Simulation summary

| formula | space group | system | method | work of adhesion to Al(111) by PBEsol [J/m²] |
|---|---|---|---|---|
| CaAuIn | Pnma | partner: Al(111), face: (1 0 0) | DFT-PBEsol | 1.56 |